Computed values

With r²SCAN, we obtain for Mn substituting for Cu at the Σ5 (310)[001] symmetric tilt grain boundary in θ-CuAl2 (solute coverage 1.1 atoms/nm²) (remark: not checked against measurements; may include another fault beside the boundary; the solute's site lies off the boundary plane) an E_seg (best site, relative to the matching site in bulk CuAl2, negative if bound) of 0.06 eV.